Computed values

When t-HfO2 is calculated with DFT (r2SCAN), the m_e* is 0.81 mₑ.
We ran rev-vdW-DF2 on thortveitite-type In2Ge2O7 (ε_[010] = -2%, uniaxial) and found that its m_e* is 0.24 mₑ.
When monoclinic Sn2Ge2SeTe3 in Cm, monoclinic (ε_[001] = -3%, uniaxial) is calculated with revPBE, the m_e* is 0.19 mₑ.
We ran rev-vdW-DF2 on WMo3S3Te5 in Pm (-0.8% biaxial strain in the (001) plane) (remark: doubtful) and found that its m_e* is 0.59 mₑ.
We ran DFT (PBE) on BaPb2As2O8 in P1 (-1% biaxial strain in the (010) plane) and found that its m_e* is 0.52 mₑ.
We ran DFT (LDA) on cubic PbZrO3 in Pm-3m and found that its m_e* is 0.26 mₑ.
We ran WC on hexagonal ordered Na0.5Li0.5S in P63/mmc, hexagonal ((0001)-plane biaxial strain: +3%) and found that its m_e* is 0.41 mₑ.
Experimentally, unstrained SiC (6H, P63mc) has an electron mass of 0.69 m_e. We ran DFT (PBE) on 6H-SiC in P63mc, hexagonal ((0001)-plane biaxial strain: +1%) and found that its m_e* is 0.46 mₑ.
We ran rev-vdW-DF2 on tetragonal BaSrHf2O6 in P4/mmm, tetragonal (shear strain of +1.2% between the [110] and [001] directions) (remark: doubtful: the result may have an error that comes from the set-up or the analysis) and found that its m_e* is 0.47 mₑ.
When monoclinic Ga5AlP5As in Cm, monoclinic (P = 1.5 GPa) is calculated with r²SCAN+rVV10 (remark: doubtful), the m_e* is 0.26 mₑ.
When MoS2 (P63/mmc) is measured, the electron mass is 0.85 m_e (approximate, electron-doped surface layer, density of order 1e13 cm-2, ARPES). We ran DFT (LDA) on rhombohedral MoS2 (ε_[11-20] = +0.8%, uniaxial) (remark: doubtful) and found that its m_e* is 0.61 mₑ.
When trigonal Ba2SrTi3O9 in P-3m1, trigonal (ε_[11-20] = -3%, uniaxial) is calculated with vdW-DF2, the m_e* is 0.61 mₑ.
We ran DFT (PBEsol) on monoclinic InGa6AlN8 in Cm, monoclinic (ε_[100] = -1.5%, uniaxial) and found that its m_e* is 0.17 mₑ.
When AlB7N8 in Pmm2 is calculated with rev-vdW-DF2 (remark: doubtful), the m_e* is 0.93 mₑ.
When rhombohedral ordered ZnSe0.5Te0.5 in R3m, rhombohedral is calculated with WC, the m_e* is 0.08 mₑ.
When ScAlN2 in C2/m (+1.6% biaxial strain in the (010) plane, other dimensions held) is calculated with vdW-DF-cx, the m_e* is 0.36 mₑ.
When monoclinic ordered Ge0.25Si0.75O2 in C2/m, monoclinic ((100)-plane biaxial strain: -1%) is calculated with DFT (PBE), the m_e* is 0.46 mₑ.
When orthorhombic Ca2Si in Pnma (-2% uniaxial strain along [010]) is calculated with LDA (VWN) (remark: doubtful: the gap is so narrow that the bands may be inverted), the m_e* is 0.17 mₑ.
As measured, unstrained WO3 (P21/c) has an electron mass of 0.9 m_e (298 K, approximate value). When WO3 in P4/nmm (+1.5% uniaxial strain along [001]) is calculated with DFT (PBEsol) (remark: doubtful), the m_e* is 0.24 mₑ.
When MgSiO3 in C2/m is calculated with r²SCAN+D3(BJ), the m_e* is 0.43 mₑ.
When rhombohedral Sc5BN6 in R32, rhombohedral is calculated with WC, the m_e* is 1.01 mₑ.
When ZrSi5N8 in I-4 is calculated with GFN1-xTB (tight binding), the m_e* is 4.13 mₑ.
When orthorhombic CdCl2 in Ibam, orthorhombic is calculated with r²SCAN+rVV10, the m_e* is 0.42 mₑ.
We ran DFT (PBEsol) on orthorhombic NaLiB2Cl8 in Amm2, orthorhombic and found that its m_e* is 0.48 mₑ.